Simulation summary

Tl recoil in GaAs under −0.2% strain by PBEsol Born-Oppenheimer dynamics with relativistic knock-on kinematics -> minimum electron energy for atomic displacement 504 keV
Tl recoil in GaP by VASP (LDA) -> minimum electron energy for atomic displacement 757 keV, Frenkel pair formation energy 6.39 eV, energy barrier for return 0.117 eV, defect-pair relaxation volume V<sub>rel</sub> -2.28 Å3
In recoil in InAs under +2.5% strain by PBEsol Born-Oppenheimer dynamics with relativistic knock-on kinematics -> minimum electron energy for atomic displacement 266 keV
Sn recoil in GaAs under −1.1% strain by PBEsol Born-Oppenheimer dynamics with relativistic knock-on kinematics -> minimum electron energy for atomic displacement 413 keV